Formula & Method & Interface dipole (ID) [eV] \\
\hline
pyrochlore La$_2$Zr$_2$O$_7$(110)/rhombohedral Sb$_2$TeSe$_2$(0001) junction & r2SCAN+rVV10 & -0.06 \\
tetragonal BaSrTi$_2$O$_6$(110) [perovskite (100)]/orthorhombic BaCO$_3$(101) junction & r2SCAN+rVV10 & 1.41 \\
F-43m InSb(111)A on R-3c Al2O3(0001) & r2SCAN+rVV10 & -0.43 \\
tetragonal NbAs(001)/cubic GaN(110) junction & r2SCAN+rVV10 & -0.12 \\
tetragonal Pb$_2$ZrTiO$_6$(110) [perovskite (100)]/rock-salt LiF(100) junction & r2SCAN+rVV10 & 0.32 \\
chalcopyrite MgGeP$_2$(100)/rocksaline MgMoN$_2$(10$\bar{1}$0) junction & r2SCAN+rVV10 & 1.36 \\
tetragonal AgInSe$_2$(110)/rhombohedral Sb$_2$TeSe$_2$(0001) junction & r2SCAN+rVV10 & 0.28 \\
cubic C(111)/orthorhombic MgB$_4$(100) junction & r2SCAN+rVV10 & 1.78 \\